| compound | symmetry | functional | undoped Seebeck coefficient (900 K) [μV/K] |
|---|---|---|---|
| Sr$_{3}$P$_{4}$ | Fdd2 | HSE06 + SOC | -442 |